Sn3Ho4S12 (R3c, No. 161); r2SCAN+rVV10; volume 22.4 Å³/atom
BiIrY (F-43m, No. 216); r2SCAN+rVV10; volume 24.3 Å³/atom
MgSrRb2I6 (Cmc21, No. 36); r2SCAN meta-GGA; volume 48.0 Å³/atom
Lu2ZrF10 (C2/m); r2SCAN meta-GGA; volume 17.5 Å³/atom
Sn2Li5Na (P4/mmm, No. 123); r2SCAN meta-GGA; volume 19.1 Å³/atom
GaAuMg2 (Fm-3m, No. 225); r2SCAN meta-GGA; volume 17.9 Å³/atom
LiRhS2 (P-3m1); r2SCAN meta-GGA; volume 15.8 Å³/atom
GaCdLiF6 (P-31c, No. 163); DFT (PBE); volume 12.0 Å³/atom